First-principles data

Formula; Symmetry; System; Theory; ΔE_f [eV]
LaMgB3O7; Cmme; neutral O vacancy, O-rich; r²SCAN; 6.68